When K<sub>3</sub>TlCe<sub>3</sub>S<sub>8</sub> (R-3m, #166) is calculated with HSE06 hybrid DFT, the theoretical band gap is 0.8 eV.

When Ba<sub>3</sub>Si<sub>2</sub>P<sub>4</sub> (C2/c, #15) is calculated with r2SCAN+rVV10, the bulk modulus is 50 GPa.

When Fe2AuO (Ima2) is calculated with r2SCAN meta-GGA, the volume is 13 Å³ per atom.

When TaCoNiRh (Pmmm, #47) is calculated with r2SCAN meta-GGA, the bulk modulus is 252 GPa.

When Ba<sub>4</sub>SbS<sub>2</sub> (Cmcm, #63) is calculated with r2SCAN+rVV10, the mean Bader charge (Ba) is 1.27 e, the mean Bader charge (Sb) is -1.90 e and the mean Bader charge (S) is -1.50 e.

We ran r2SCAN meta-GGA on Ni<sub>9</sub>Ga<sub>2</sub>Sn (P4/mmm, #123) and found that its nearest neighbours (Ni–Ga) is 2.49 Å, its nearest neighbours (Ni–Ni) is 2.49 Å and its nearest neighbours (Ni–Sn) is 2.55 Å.

We ran r2SCAN meta-GGA on tantalum phosphide (I4<sub>1</sub>md, #109) and found that its electrons per atom (filled shells, Ta 5d) is 4.2, its band centre from the Fermi level (filled shells, Ta 5d) is -3.21 eV, its electrons per atom (filled shells, P 3p) is 3.6 and its band centre from the Fermi level (filled shells, P 3p) is -4.41 eV.

When Sc2Zr (C2/m) is calculated with r2SCAN meta-GGA, the log moment slope with log volume is 0.10 and the hydrostatic bulk modulus is 67.7 GPa.